Within PET-OMat-S (machine-learned potential), orthorhombic Fe2N is found to have an energy relative to the P-31m structure of -7.45 meV/atom.
Cr2N [I41/amd] was studied in HISS (remark: doubtful: it includes the strain energy of another functional's geometry), where its energy relative to the P-31m structure equals 82.82 meV/atom.